First-principles data

Task: estimate the DFT-PBEsol result for the (001) surface of TaIrSi (space group Pnma) (3.6 Å film).
Answer: near-Fermi-level density of states (DOS, window half-width ≈ 0.2 eV) 1.038 states/eV per atom